{"compound": "In3GaNAs3", "space_group": "Amm2", "method": "HSE06", "lowest optical phonon frequency at Γ (imaginary shown as negative) [1/cm]": -123.7}